Simulation summary

r2SCAN predicts that slip by 1/6[11-2] on (111) in C [Fd-3m] (in the glide set, under 2% tensile biaxial strain in the plane) (remark: not checked against measurements) has an unstable stacking-fault energy, relaxed only along the normal of 5238 mJ/m², a u_max/u_slip on the γ-line, with relaxation only perpendicular to the slip plane of 0.5, an ideal shear strength (atoms relaxed only normal to the slip plane) of 121.82 GPa and a GSFE at full slip (normal relaxation only) of 410 mJ/m². ωB97X-D3(BJ) predicts that the product complex of the gas-phase ligand exchange Nb(CH3)3Cl2 + Al(CH3)3 → Nb(CH3)4Cl + Al(CH3)2Cl (singlet) has a S − ΣS(free reactants) at 298 K, 1 bar of -195.4 J/(mol K), a Cl···Al separation in the additional bonding contact between the reactants of 2.27 Å, a MBO of the extra Cl–Al bond between the two reactants of 0.63 and a Hirshfeld group charge Q of the atoms originating from the first reactant of 0.11 e. HISS gives a Si dangling bond (backed by three O) near the interface of SiO2 on the polar faces of 4H-SiC (4.6 Å into the amorphous SiO2 from interface 1, the Si face, (0001), of 4H-SiC against SiO2, total charge 0, reaction: Si-H + H2O → Si-OH + H2) (remark: one path at one site in one model; not checked against measurements) an IS energy vs. isolated neutral passivated site + H2O(g) of -0.14 eV, a transition-state energy ETS referenced to the isolated neutral passivated dangling bond and H2O(g) of 1.89 eV and an energy of the reaction end point, taking the isolated charge-neutral passivated site plus H2O(g) as zero of -0.87 eV. DD-RSH-CAM gives the C interstitial in 2H-MoS2 [#194] (remark: a lower state may be missing; this method missed its lab check) an acceptor level (0/−) above Ev of 0.74 eV, an acceptor level (0/−) below Ec of 0.72 eV, a double acceptor level (−/2−) above Ev of 1.12 eV and a double acceptor level (−/2−) below Ec of 0.35 eV. HSE06 on r²SCAN geometries predicts that an In atom (with a share of the trapped electrons; neighbours O at 2.21, 2.24, 2.27, 2.37, 2.39 and 2.41 Å; nearest metal In at 2.86 Å; 3.55 Å from the defect) at an O vacancy holding one H (charge -1; as H on metal; the missing O was bonded to 2 In and 1 Zn; nearest metals In at 2.0 Å, Zn at 2.3 Å, In at 2.5 Å, Ga at 2.8 Å and Ga at 3.4 Å) in amorphous In-Ga-Zn oxide (In:Ga:Zn = 3:2:1) (remark: such values missed their lab check, which had only other elements; a learned potential made the glass; it may ionize in a larger cell; metals trap two of the electrons, and in HSE06 such forms are almost never as stable as charge +1; the sign means little, as η is near 1) has a ¹¹⁵In C_Q of 155 MHz and an electric-field-gradient (EFG) asymmetry η of 0.93. transition-state theory on rev-vdW-DF2//r²SCAN+rVV10 gives the reaction RuO4 → RuO3* + O* at a full inhibitor layer of 1,2,4-triazole (bound by triazole → C2H2N3* + ½ H2; 5.4 per nm²), less one molecule per cell, on bare Cu(111) (1.48 nm² cell, gas at 10 Pa) (remark: not checked against measurements; an unconfirmed saddle; the inhibitors move aside, over an unknown barrier; with estimated vibrations) an Ea(from adsorbed state, 250 °C) in the Arrhenius rate law of 1.06 eV, a log10 k_fwd (k_fwd in s⁻¹, adsorbed reactant) at 250 °C of 3.0, a log10(k_rev/s⁻¹) at 250 °C of 10.0 and a log10(r_fwd / s⁻¹) per site at 250 °C, reverse reaction neglected of 3.0. TASK on r²SCAN+rVV10 geometries gives hexagonal 2H-MoTe2 (P63/mmc) with Mo sites 3.12% occupied by Nb (4.1×10²⁰ dopants/cm³) (bulk layered crystal, periodic array of neutral dopants, at the undoped r2SCAN+rVV10 lattice, no spin-orbit coupling) (remark: not checked against measurements) a VBM energy of the doped crystal relative to the pristine VBM, after alignment at the host cores of 0.043 eV, a spectral weight PKm(k) of the valence band edge state of 96 %, a percentage contribution of niobium to the valence band maximum (VBM) of 3.0 %, an EC(doped) − EC(undoped) with the host cores aligned of 0.019 eV, a fraction of spectral weight preserved at the conduction band edge of 98 % and a niobium character of the conduction band edge of 0.8 %. r2SCAN gives an O atom (bonded to 2 In, 1 Ga and 1 Zn; to 1 In, 1 Ga and 2 Zn without the defect; 3.08 Å from the defect) at an O vacancy (charge +2; the missing O was bonded to 2 In and 1 Ga; nearest metals In at 2.2 Å, In at 2.5 Å, Ga at 3.0 Å, Ga at 3.1 Å and In at 3.3 Å) in a-In–Ga–Zn–O with cation ratio In:Ga:Zn = 3:1:2 (remark: not checked against measurements; a learned potential made the glass; includes a lasting rearrangement of the glass; without the cell's charged background, about 0.2 eV higher per unit of positive charge; with the core hole its sign may differ) a ΔEB(O 1s, initial state) with respect to the pristine-film O average of -0.13 eV and a change in the atom's initial-state O 1s binding energy on introducing the defect of -0.44 eV.